formula, case, functional, remark, binding energy offset of the nickel 2p3/2 photoemission peak from the substrate's own peak [eV], "Ni 2p3/2 CLS in the initial-state approximation, relative to the substrate peak [eV]", final-state term of ΔEB(Ni 2p3/2) relative to the substrate peak [eV]
"clean NiSi(010) (Pnma setting, b the shortest axis)", surface Ni atom (bonded to 4 Si; level with the surface's top heavy atom; one of 4 alike), r2SCAN ΔSCF on r2SCAN+rVV10 geometries, "its lab check passed, but had no case like this; the thin slab distorts; the surface is metastable, as it has a lower form", -0.84, -0.91, 0.07